Simulation summary

According to CHGNet 0.3.0 (machine-learned potential), E-phase TiNiSi (+2% equibiaxial strain in (001), other strain components zero) has an energy relative to the unstrained structure of 8.961 meV/atom and a mean in-plane stress σ_∥ (positive = tensile) of 5.476 GPa.